First-principles data

r²SCAN+rVV10 predicts that MgCl2(0001) (P-3m1) covered by NaScO2(0001) (R-3m) has a work of separation of 0.200 J/m², a shortest distance across of 2.88 Å and an interface dipole of -0.184 eV. r²SCAN+rVV10 gives Nb6FePt in Pm-3, #200 a formation energy of -0.2 eV/atom. r²SCAN+rVV10 predicts that Cu3PSe4(010) (Pmn21) covered by Xe(111) (Fm-3m) has a work of separation of 0.179 J/m², a shortest distance across of 3.91 Å and an interface dipole of -0.159 eV. HSE06 with r²SCAN's spin-orbit shift gives the 2D heterostructure WSeTe/PtTe2 a computed lower sheet's gap of 0.646 eV and a computed upper sheet's gap of 1.49 eV. r²SCAN+rVV10 gives ScPdSb(110) (F-43m) covered by GeSe(001) (Pnma), coincidence cell 2 a work of separation of 0.832 J/m², a shortest distance across of 2.34 Å and an interface dipole of 0.0258 eV. r²SCAN+rVV10 gives BaTiF6(01-12) (R-3m) covered by GaSb(110) (F-43m) a work of separation of 0.181 J/m², a shortest distance across of 2.04 Å and an interface dipole of 0.397 eV. r²SCAN+rVV10 with HSE06 band edges predicts that Ba2MgWO6(111) (Fm-3m) contacted by Al(111) (Fm-3m), coincidence cell 2 (remark: this method failed a lab check: a barrier's change between two metals on one substrate) has an electron barrier of 0.274 eV and a hole barrier of 4.02 eV. r²SCAN+rVV10 predicts that Ge(100) (Fd-3m) covered by IrO2(110) (P42/mnm) has a shortest distance across of 1.81 Å and an interface dipole of 1.60 eV.